First-principles data

With DFT-PBEsol, we obtain for ordered Hf0.5Zr0.5Ni3 (P-6m2) (-0.5% biaxial strain parallel to (10-10)) an average volume per atom of 12.4 Å3/atom.